Simulation summary

Within optB88-vdW//rev-vdW-DF2, the reaction HCOOH* → CHOH* + O* on Ir(211) precovered with 1.6 acac per nm² (1.82 nm² cell, acac: acetylacetonate) (remark: the same calculation in rev-vdW-DF2 missed its lab check on clean surfaces' barriers; the layer rearranges into a lower form than its reference; the layer has a lower arrangement that the search missed; counts from the reactant's rearranged layer; the top may be too high, as its layer is in a higher form than the reactant's; the search may have missed a lower arrangement of the layer) is found to have a forward activation barrier from the adsorbed reactant of 0.72 eV.